Calculated properties

According to r²SCAN, CeSiO in #63 has a shear modulus of 56 GPa and a Young's modulus of 130 GPa. At the r²SCAN level, Ni13Ga9 in C2/m shows a shear modulus of 74 GPa and a Young's modulus of 194 GPa. At the r2SCAN+rVV10 level, ZrBa4As4 in #218 shows a shear modulus of 18 GPa and a Young's modulus of 47 GPa. According to r²SCAN, Ba2Ag2Te3 in C2/m has a shear modulus of 16 GPa and a Young's modulus of 41 GPa. At the r2SCAN+rVV10 level, RuAsS in P21 shows a shear modulus of 99 GPa and a Young's modulus of 245 GPa. At the r²SCAN level, Zr3Sc2Ge4 in #62 shows a shear modulus of 52 GPa and a Young's modulus of 135 GPa. According to r²SCAN, AlCo6Ti5 in #71 has a shear modulus of 100 GPa and a Young's modulus of 249 GPa. At the r²SCAN level, Y2InGe2 in P4/mbm shows a shear modulus of 36 GPa and a Young's modulus of 92 GPa.